Calculated properties

1. SiO2 on the polar faces of GaN, O atom (bonded to 1 Si at 1.59 Å and 1 Ga at 1.78 Å with an angle of 123°; 2.8 Å from the defect's centre; 1.5 Å into the amorphous SiO2 from the interface at the N face (000-1) of GaN) at an N dangling bond (backed by three Ga) with S in place of the N (charge 0; 0.4 Å into the GaN from the interface at the N face (000-1) of GaN) in a stack: HSE06 (remark: one small model of the interface) intrinsic-atomic-orbital (IAO) charge of O (ground state) -0.87 e
2. (001)Si/Al2O3 structure, O atom (bonded to 3 Al at 1.77 to 1.97 Å; 2.3 Å from the defect's centre; 5.2 Å into the amorphous Al2O3 from the interface) at an O vacancy (charge +2; 6.7 Å into the amorphous Al2O3 from the interface) in a stack: HSE06 (remark: one small model of the interface; includes a wider rearrangement of the stack; atoms move off their sites) intrinsic-atomic-orbital (IAO) charge of O (ground state) -0.90 e
3. SiO2-covered Si3N4, added O atom (bonded to 2 Si at 1.62 Å with an angle of 150°; 2.4 Å into the amorphous Si3N4 from the interface) at interstitial O (charge 0; 2.4 Å into the amorphous Si3N4 from the interface) in a stack: HSE06 (remark: one small model of the interface; atoms move off their sites) intrinsic-atomic-orbital (IAO) charge of O (ground state) -0.91 e
4. orthorhombic Hf0.5Zr0.5O2(100) film on an amorphous Al2O3 substrate, O atom (bonded to 1 Al at 1.76 Å, 1 Hf at 2.09 Å and 1 Zr at 2.12 Å; 5.1 Å from the defect's centre; 0.1 Å into the orthorhombic Hf0.5Zr0.5O2 from the interface) at interstitial O (charge 0; 4.1 Å into the amorphous Al2O3 from the interface) in a stack: HSE06 (remark: one small model of the interface; the alloy is an ordered stand-in; a lower structure may be missing) intrinsic-atomic-orbital (IAO) charge of O (ground state) -0.82 e
5. amorphous HfO2 on amorphous InGaZn4O7, O atom (bonded to 2 Zn at 1.92 to 1.97 Å and 2 In at 2.13 to 2.35 Å; 5.0 Å from the defect's centre; 2.9 Å into the amorphous InGaZn4O7 from the interface) at an O vacancy (charge 0; 0.6 Å into the amorphous InGaZn4O7 from the interface) in a stack: HSE06 (remark: one small model of the interface) intrinsic-atomic-orbital (IAO) charge of O (ground state) -1.11 e
6. amorphous Al2O3 on amorphous InGaZn4O7, O atom (bonded to 1 N at 1.33 Å and 2 Zn at 2.01 to 2.07 Å; bonded to the added N; 1.9 Å into the amorphous InGaZn4O7 from the interface) at an O vacancy with added N (charge +4; spin moment 1 μB; 1.7 Å into the amorphous InGaZn4O7 from the interface) in a stack: HSE06 (remark: one small model of the interface; includes a wider rearrangement of the stack; atoms move off their sites) intrinsic-atomic-orbital (IAO) charge of O (ground state) -0.68 e
7. a-SiO2-coated a-InGaZnO4 (model structure 2), O atom (bonded to 2 Si at 1.62 to 1.64 Å and 1 In at 2.48 Å; 5.0 Å from the defect's centre; 0.5 Å into the amorphous SiO2 from the interface) at an O vacancy (charge 0; 2.9 Å into the amorphous SiO2 from the interface) in a stack: HSE06 (remark: one small model of the interface; includes a wider rearrangement of the stack; atoms move off their sites; the carrier is trapped on other atoms nearby) intrinsic-atomic-orbital (IAO) charge of O (ground state) -0.90 e
8. amorphous ZrO2 on amorphous Al2O3, O atom (bonded to 1 H at 1.01 Å, 1 Al at 1.82 Å and 1 Zr at 2.41 Å; bonded to the added H; 1.0 Å into the amorphous Al2O3 from the interface) at interstitial H (charge +1; 1.8 Å into the amorphous Al2O3 from the interface) in a stack: HSE06 (remark: one small model of the interface) intrinsic-atomic-orbital (IAO) charge of O (ground state) -0.80 e
9. (001)Si/SiO2 structure, O atom (bonded to 2 Si at 1.61 to 1.63 Å with an angle of 152°; 3.2 Å from the defect's centre; 0.4 Å into the amorphous SiO2 from the interface) at a regular Si-Si bond with added H (charge +1; 0.1 Å into the Si from the interface) in a stack: HSE06 (remark: one small model of the interface; the passivant doesn't stay bonded at the defect; the named bond stays whole, and another breaks) intrinsic-atomic-orbital (IAO) charge of O (ground state) -0.89 e
10. SiO2 film on (1-100)-oriented 4H-SiC, O atom (bonded to 2 Si at 1.65 Å with an angle of 116°; bonded to the added Si; 1.6 Å into the amorphous SiO2 from the interface) at Si on C's site (charge 0; 0.2 Å into the amorphous SiO2 from the interface) in a stack: HSE06 (remark: one small model of the interface) intrinsic-atomic-orbital (IAO) charge of O (ground state) -0.88 e
11. Al2O3 on As-terminated In0.5Ga0.5As(001), O atom (bonded to 3 Al at 1.82 to 1.90 Å; 2.4 Å from the defect's centre; 3.5 Å into the amorphous Al2O3 from the interface) at an O vacancy (charge 0; 2.8 Å into the amorphous Al2O3 from the interface) in a stack: HSE06 (remark: one small model of the interface; the alloy is an ordered stand-in) intrinsic-atomic-orbital (IAO) charge of O (ground state) -0.89 e
12. Al2O3/GaN(0001) stack, O atom (bonded to 3 Al at 1.79 to 1.84 Å; 5.2 Å from the defect's centre; 3.1 Å into the amorphous Al2O3 from the interface at the Ga face (0001) of GaN) at an O vacancy (charge +2; 1.1 Å into the amorphous Al2O3 from the interface at the Ga face (0001) of GaN) in a stack: HSE06 (remark: one small model of the interface; the glass has partly ordered; includes a wider rearrangement of the stack) intrinsic-atomic-orbital (IAO) charge of O (ground state) -0.89 e